{"compound": "K₇La₅H₂O₁₀", "space_group": "#12", "system": "gap: HSE06, wavelength: 589, thickness: 500", "method": "r2SCAN with independent particles and HSE06's gap", "absorption coefficient at 589 nm [per μm]": 0.00, "photovoltaic efficiency limit for an absorber thickness of 500 nm [%]": 0.0, "electronic contribution to the relative permittivity at the independent-particle level": 3.25, "νd": 32.5}
{"compound": "FeGaAlSe₄", "space_group": "#82", "system": "gap: HSE06, wavelength: 589, thickness: 500", "method": "r2SCAN with independent particles and HSE06's gap", "absorption coefficient at 589 nm [per μm]": 0.00, "photovoltaic efficiency limit for an absorber thickness of 500 nm [%]": 5.6, "electronic contribution to the relative permittivity at the independent-particle level": 5.31, "νd": 15.6}